Computed values

With ωB97M-V//ωB97X-D3(BJ), we obtain for the electron-induced loss of a singly charged chlorine cation from gas-phase RuH2Cl leaving neutral RuH2 and 2 free electrons (remark: not checked against measurements; a species has a lower, rearranged form) a thermochemical threshold energy at 0 K of 16.39 eV. Calculations on Au on N's site in WN (Pm-3m) (rich limits set by the pure elements or spontaneous vacancies, ignoring other compounds) with optB86b-vdW on r2SCAN geometries (remark: not checked against measurements) yield a solution energy (W-rich, Au from bulk Au) of 4.37 eV and a solution energy (N-rich, Au from bulk Au) of 5.45 eV. Calculations on the gas-phase reaction ReO3Et → ReO3 + Et with PBE0-D3(BJ) yield a bond dissociation enthalpy at 298 K of 322.1 kJ/mol and a reaction entropy at 298 K and 1 bar of 188 J/(mol K). Calculations on the CsCl-type RuAl(110) / Si-terminated fluorite CoSi2(111) junction (listed from the bottom up, strained by up to 2.1%, each crystal's close-packed rows turned from the last one's by 9°) with r2SCAN (remark: this method missed its lab check; an idealized interface; it has moments that may be an artifact) yield a work of adhesion (between the lower RuAl and the upper CoSi2) of 3.32 J/m². With B2GP-PLYP-D3(BJ)//ωB97X-D3(BJ), we obtain for the gas-phase dissociative electron attachment e⁻ + Ge(O)Me2 → Ge(O)Me + CH3⁻ (remark: not checked against measurements) a thermochemical threshold energy at 0 K of 2.94 eV. With PBE0-D3(BJ)//ωB97X-D3(BJ), we obtain for the gas-phase reaction MoO2Br2 + cyclo[CH2SiH2CH2SiH2] → MoO2(CH2SiH2CH2SiH2Br)Br (second reactant: a molecular model of a carbosilane ring of two Si; surface modeled: a low-k organosilicate) (remark: not checked against measurements; the new group bends back onto the metal, which a surface may not allow) a reaction enthalpy at 298 K of -70.6 kJ/mol. With HSE06, we obtain for an N vacancy with added F near the interface of pseudomorphic Al0.25Ga0.75N on GaN(0001) (depth 1.6 Å in the GaN, Ga-polar (0001) face against Al0.25Ga0.75N, interface 1) (remark: one site in one model; this method missed its lab check) an isotropic Ga-69 hyperfine coupling of the atom with the most spin (charge state +1) of 1834.0 MHz. Calculations on Si on Ga's site next to interstitial O in InGaZnO4 (P2/m) (Ga and Zn ordered in rows, charge 0, spin 1/2, about C1 symmetry, nucleus: O with 2 Ga at 1.82 to 2.11 Å and 2 Zn at 1.98 to 2.00 Å, 2.53 Å from the atom with the most spin) with r2SCAN on HSE06 geometries (remark: this charge is never the stable one; in a test radical the isotropic part was over 25% off the all-electron value) yield an isotropic ¹⁷O hyperfine coupling a of -13.8 MHz and an axial ¹⁷O hyperfine coupling b (A∥ = a + 2b) of -3.81 MHz. With HSE06 + Boltzmann transport with a constant mean free path, we obtain for Lu3Ni6Si2 (Im-3m) (at the r2SCAN equilibrium geometry) (remark: the same calculation in r2SCAN missed its lab check) an ordinary weak-field Hall coefficient at 295 K (negative if electron-like) of -67.3 ×10⁻¹⁰ m³/C. With LC-ωPBE-D3(BJ)/SMD//B3LYP-D4, we obtain for OH⁻-mediated Al–O bond scission in the Al2O3 model cluster AlF2(H2O)-OAl(OH)2(H2O) in water (reactants plus 3 explicit H2O, etchant conc. 1 M, hydrolysis route) (remark: this method missed its lab check; the metal has fewer neighbors than in many solids, so may react far more easily than its film; the metal may hold too few waters; ωB97M-V's barriers on metals are below measured ones; forms with a further bridge, which can be much lower, were left out) a Gibbs energy barrier at 25 °C (largest rise from the reactants or any minimum reached first) of 18.6 kJ/mol and a log10 of the Eyring rate per bond in s⁻¹ (25 °C, 1 mol/L of etchant) of 9.5. With HSE06, we obtain for In_i in zincblende indium phosphide (charge +2, spin 1/2, about Td symmetry, nucleus: P with 4 In at 2.54 to 2.57 Å, 6.46 Å from the atom with the most spin, mean of 12 alike) (remark: the isotropic part lacks core polarization) a principal ³¹P hyperfine value (smallest in size) of 12.2 MHz, a principal ³¹P hyperfine value (middle in size) of 12.5 MHz and a principal ³¹P hyperfine value (largest in size) of 23.4 MHz. With RPBE//rev-vdW-DF2, we obtain for ruthenium (0001) substrate carrying an adsorbed layer of atomic carbon (1.02 nm² of surface per periodic cell) a mean formation energy per adsorbate (1.0 per nm², against CH4(g) and H2(g)) of 1.46 eV, a mean formation energy per adsorbate (3.9 per nm², against CH4(g) and H2(g)) of 1.60 eV, a mean formation energy per adsorbate (5.9 per nm², against CH4(g) and H2(g)) of 1.82 eV, a mean formation energy per adsorbate (7.9 per nm², against CH4(g) and H2(g)) of 2.03 eV, a mean formation energy per adsorbate (9.8 per nm², against CH4(g) and H2(g)) of 2.27 eV and a mean formation energy per adsorbate (11.8 per nm², against CH4(g) and H2(g)) of 2.52 eV. Calculations on Gd_C in 3C-silicon carbide (1E20 defects/cm3 of charge +3, Gd relaxes away from the ideal site, phonon scattering by carriers not included) with HSE06 (partly with r2SCAN force constants) + T-matrix and Boltzmann transport (remark: the same calculation in r2SCAN missed its lab check on dopants that give free carriers; the defect's scattering is probably a little low; may not be converged in the phonon mesh; from a small supercell, whose images affect the defect strongly) yield a reduction of the lattice thermal conductivity at 300 K of 81 % and an added thermal resistivity at 300 K of 8.0 m K/kW. Calculations on a free pair of neutral yttrium and hafnium atoms (lowest electronic state found, head-on collision, vs. center-of-mass energy) with scalar-relativistic MP2 (remark: not checked against measurements; lacks spin-orbit coupling, which matters here) yield a distance of closest approach (at 1 eV) of 1.977 Å, a distance of closest approach (at 3 eV) of 1.855 Å, a distance of closest approach (at 30 eV) of 1.443 Å and a distance of closest approach (at 100 eV) of 1.171 Å. Calculations on the aqueous cleavage of the Ge-Cl bond of Ge(OH)3-Cl by HF (3 further explicit waters, etchant at 1 mol/L, associative path) with ωB97M-V/C-PCM//B3LYP-D4 (remark: this method missed its lab check; in ωB97M-V/SMD it lies below a neighboring minimum, so is no barrier from that side) yield a Gibbs energy of the third transition state relative to the separated reactants (Ge-Cl breaks and H transfer, 25 °C) of 17.7 kJ/mol. Calculations on the aqueous cleavage of the Si-Si bond of SiH(SiH3)2-SiH3 (a cluster model of silicon) by H3PO4 (3 further explicit waters, etchant at 1 mol/L, direct path with no adduct) with PBE0-D3(BJ)/SMD//B3LYP-D4 (remark: this method missed its lab check) yield a Gibbs energy barrier at 25 °C (largest rise from the reactants or any minimum reached first) of 146.9 kJ/mol and a log10 of the Eyring rate per bond in s⁻¹ (25 °C, 1 mol/L of etchant) of -12.9.